Computed values

[r²SCAN+rVV10//rev-vdW-DF2] Ru(CO) adsorbed on Ru(0001) precovered with 9.8 CO per nm², 1.02 nm² cell (remark: the same calculation in rev-vdW-DF2 missed its lab check on clean surfaces; an adsorbed state may be short-lived): formation energy referenced to solid Ru and gas-phase CH4, H2O and H2 = 3.39 eV, shift in adsorption energy vs. the clean surface (positive if weaker) = 0.95 eV
[r2SCAN] PtAl2 (space group Fm-3m, no. 225), fluorite-type structure, in shear on (001) along [100], other stresses relaxed: volumetric strain at a shear strain of 1.4% = 0.0 %, volumetric strain at a shear strain of 3.5% = 0.0 %, volumetric strain at a shear strain of 7% = -0.1 %, volumetric strain at a shear strain of 8.8% = -0.2 %
[PBEsol] Ba-doped polar orthorhombic ZrO2 (Pca2₁) with Ba on 3.12% of cation sites and charge-compensating vacancies on 1.56% of O sites, stress-free, one quasi-random Zr31BaO63 cell, single domain, axis 1 the long one and 3 along the polarization as counted from fluorite (remark: not checked against measurements): e33 piezoelectric coefficient = -1.53 C m⁻², e31 piezoelectric coefficient = -1.53 C m⁻², e32 piezoelectric coefficient = -1.95 C m⁻², e15 piezoelectric coefficient = -0.26 C m⁻², e24 piezoelectric coefficient = 0.69 C m⁻²
[DD-PBE0 on HSE06 geometries] zircon-type HfSiO4, Ge_Hf, charge -1, spin 1/2, about C2v symmetry, nucleus: Si with 4 O at 1.62 to 1.63 Å, 3.7 Å from the atom with the most spin, mean of 2 alike (remark: this charge is never the stable one): site spin magnetisation (Voronoi-cell integration) = 0.005 electrons
[r²SCAN+rVV10//rev-vdW-DF2] surface step CHCHCHCHCHC(ads) → CHCCHCHCHC(ads) + H(ads) on CsCl-structured RuSi(110) with mixed Ru/Si termination (remark: not checked against measurements): reaction energy E_rxn, non-interacting separate adsorbates = 0.20 eV
[B2GP-PLYP-D3(BJ)//ωB97X-D3(BJ)] gas-phase dissociative ionization e⁻ + SiCl3(Me-amd) → SiCl2(Me-amd) + Cl⁺ + 2 e⁻, Me-amd: N,N'-dimethylacetamidinato (remark: not checked against measurements): thermodynamic threshold (T = 0 K) = 17.47 eV
[LAK ΔSCF on r²SCAN geometries] amorphous oxide with a metal composition of In:Ga:Zn = 4:1:1, O atom (neighbours Ga at 1.96 Å (which has 4 O), Zn at 2.01 Å (4 O), In at 2.05 Å (4 O); 1.81 Å from the defect) at an O vacancy (charge +2; the missing O was bonded to 3 In and 1 Ga; nearest metals Ga at 1.6 Å, In at 2.1 Å, In at 2.5 Å, In at 2.8 Å and In at 3.3 Å) (remark: not checked against measurements; a learned potential made the glass; without the cell's charged background, about 0.2 eV higher per unit of positive charge): oxygen 1s core-level binding energy minus its mean value in the film without defects = 0.33 eV
[r²SCAN + Boltzmann transport with electron-phonon scattering] khatyrkite (CuAl2) (remark: this method missed its lab check on Hall coefficients for a constant mean free path): ordinary low-field Hall coefficient RH for B ∥ a at 295 K (negative for electrons) = 0.708 ×10⁻¹⁰ m³/C, normal Hall coefficient at 295 K in a weak magnetic field parallel to c (negative for n-type conduction) = -0.450 ×10⁻¹⁰ m³/C, ordinary Hall coefficient R0 in the weak-field limit at 295 K, averaged over directions (negative for electron-like carriers) = 0.322 ×10⁻¹⁰ m³/C, Hall mobility μH limited by electron-phonon scattering (T = 295 K, from orientationally averaged quantities) = 5.9 cm²/Vs
[r²SCAN-D4//ωB97X-D3(BJ)] gas-phase ligand exchange Cu(Me-amd) + Si2H6 → CuH + CH3NC(CH3)N(CH3)SiH2SiH3, Me-amd: N,N'-dimethylacetamidinate (remark: not checked against measurements): enthalpy of reaction at 298 K = -8.6 kJ mol⁻¹
[r²SCAN-D4//PBE0-D3(BJ)] gas-phase reaction Hf(OH)3 → Hf(OH)2 + OH (remark: not checked against measurements): bond strength as the dissociation enthalpy at T = 298 K = 541.4 kJ mol⁻¹
[TASK on r²SCAN geometries] ZnO (space group P63mc) doped with 2.6×10²¹ cm⁻³ Sc (6.25% of the Zn sublattice), periodic array of neutral dopants, at the undoped r2SCAN lattice, no spin-orbit coupling (remark: the same calculation in HSE06 missed its lab check): Burstein–Moss shift of the undoped host at the same electron concentration in the rigid-band approximation = 1.948 eV, m*e,opt of the undoped host in the RBA at matched carrier density = 0.559 m₀, unscreened free-carrier plasma energy from rigid filling of the undoped host's conduction bands to the same electron concentration = 2.55 eV
[r²SCAN+rVV10] polar orthorhombic (Pca21) HfO2 with Y on 3.12% of the cation sites and Nb on 3.12% of the cation sites, stress-free, one quasi-random Hf30YNbO64 cell: mean Bader charge on Y atoms = 2.25 e, mean Bader charge on Hf atoms = 2.73 e, mean Bader charge on Nb atoms = 2.88 e, mean Bader charge on O atoms = -1.36 e